Simulation summary

With DFT-r2SCAN, we obtain for the hafnium titanium rhodium arsenide HfTi3Rh4As4 (P-43m, No. 215) an average volume per atom of 17.2 A^3/atom.
With DFT-HSE06, we obtain for Zr2MoRh (Fm-3m) a near-Fermi-level density of states (DOS, window half-width ≈ 0.2 eV) of 0.512 states/eV per atom and a Fermi velocity averaged over the Fermi surface of 5.766 10⁵ m/s.
With rVV10, we obtain for HfSeTe (P3m1, No. 156) (+3% (0001) biaxial strain) a computed bandgap of 0.21 eV.
Calculations on the cesium lithium manganese telluride CsLiMnTe2 (I-4m2, No. 119) (-1.6% (001) biaxial strain) with DFT-PBEsol (remark: not the ground state) yield an average volume per atom of 30.4 A^3/atom.